{"compound": "CuYP₂Se₆ monolayer with the CuInP₂S₆ prototype structure", "system": "relaxed from a polar start, dipole up", "method": "LDA", "remark": "the same calculation in r2SCAN+rVV10 missed its lab check; another form is lower than the polar one", "height of the mobile cation above the layer's middle [Å]": 1.115}
{"compound": "AgAlP₂Se₆ monolayer with the CuInP₂S₆ prototype structure", "system": "relaxed from a polar start, dipole up", "method": "LDA", "remark": "the same calculation in r2SCAN+rVV10 missed its lab check; it has no polar well", "height of the mobile cation above the layer's middle [Å]": 0.000}
{"compound": "CuScP₂Se₆ monolayer with the CuInP₂S₆ prototype structure", "system": "relaxed from a polar start, dipole up", "method": "r²SCAN", "remark": "the same calculation in r2SCAN+rVV10 missed its lab check; another form is lower than the polar one", "height of the mobile cation above the layer's middle [Å]": 1.236}